Computed values

Calculations on Al2 Mg1 (Cmcm) with r2SCAN yield a mean density of states in a window of roughly ±0.2 eV centred on E_F of 0.388 states/eV per atom.
Calculations on a (10-10)-oriented surface of In6 N5 P1 (P31m) (16.4 Å thick film) with LDA yield an E_vac − E_VBM of 5.35 eV.